Calculated properties

Compound; Space group; Case; Theory; Result; expt.
PtNiCu2Al4; Pmm2; +6.75% shear strain between [001] and [010]; PET-OMat-S (machine-learned potential); "energy relative to the unstrained cell 5.110 meV/atom; shear stress 1.887 GPa"; -
YTi₂NbO₈; I-4; -; MACE-MPA-0 (machine-learned potential); formation energy -3.13 eV per atom; -
MnGe₃S₂Se₂; Imm2; -3% biaxial strain in the (001) plane; DFT-PBE; "longest distance from Mn to its first shell of neighbours 2.929 Å; strain normal to the (001) plane 1.189 %"; -
CoS2; Pa-3; spins ferromagnetic; DFT-PBE; magnetic moment 0.29 μB per atom; CoS2 (Pa-3): saturation moment per atom = 0.28 μB (ground state)